DFT results

1. InGaZnO4 (P2/m), Mg on Zn's site next to a vacancy of Zn, an ordered alloy: PBE0 binding energy of the complex for (Mg(Zn)-V(Zn))′′ formed from Mg(Zn)× + V(Zn)′′ (positive if bound) 0.05 eV
2. palladium phosphide PdP₂ (C2/c), hydrogen interstitial defect, optimal growth conditions for forming the defect: r2SCAN with HSE06 band edges formation energy E_f of the defect with charge +1 for a Fermi level at the top of the valence band 0.75 eV, formation energy E_f of the defect with charge 0 for a Fermi level at the top of the valence band 1.60 eV
3. intermetallic TaW (Imma), (001) face, W-terminated, with Ta beneath: r²SCAN work function Φ 4.9 eV
4. palladium chromium telluride Pd₃CrTe₈ (C2/m): r2SCAN+rVV10 calculated 1L band gap 0.00 eV
5. ordered Ge₀.₁₈₇₅Si₀.₈₁₂₅ (P1), substitutional aluminum impurity at the germanium site, lattice site 1a (0.5 0.82 0.06), growth environment most favourable for its incorporation: r2SCAN with HSE06 band edges formation energy E_f of the defect with charge 0 for a Fermi level at the top of the valence band 1.09 eV, formation energy E_f of the defect with charge -1 for a Fermi level at the top of the valence band 1.12 eV
6. strontium cobalt fluoride Sr₂CoF₆ (P2₁/c), (001) face, F-terminated, with Sr₂F₂ beneath, from the bulk band edges: r2SCAN+U E_vac − E_CBM 2.8 eV
7. barium zirconium ruthenium oxide Ba₂ZrRuO₆ (Fm3̄m), dilute substitutional boron impurity at the oxygen site: r²SCAN solution energy at the solubility limit 8.23 eV, ΔV on adding the solute 10.1 Å³ per solute atom
8. scandium telluride Sc₂Te₃ (P2₁/m), (102̄) face, Te-terminated, with ScTe beneath, from the bulk band edges: HSE06 ionization potential (IP) 5.4 eV
9. calcium cobalt oxide Ca₅CoO₆ (C2/m), (111) face, Ca₂O₂-terminated, with CaCoO₂ beneath: r2SCAN+U surface energy σ 1.1 J m-2
10. zirconium cobalt phosphide ZrCoP (Pnma): r²SCAN mean atomic volume 14 Å³/atom
11. La3Pd4 (R-3), (10-11) surface, ending in Pd over Pd and La and, on the other side, ending in Pd over La and La: r²SCAN mean specific surface energy 1.09 J m-2, half the trace of the mean surface stress tensor (tensile positive) 1.1 N/m
12. scandium iridium gallium silicide Sc₃IrGa₃Si₂ (P6̄2m), (101̄1) face, terminated by a half layer of Ga, with Sc beneath: r²SCAN mean specific surface energy 1.63 J m-2, half the trace of the mean surface stress tensor (tensile positive) 0.9 N/m